orthorhombic Ru4Ta3Ti (#47)
functional: DFT (r2SCAN)
field gradient Vzz (Ti): -0.63 ×10²¹ V/m²
field gradient's asymmetry (Ti): 0.20
quadrupole coupling size (Ti): 3.77 MHz
highest NQR line (Ti): 0.805 MHz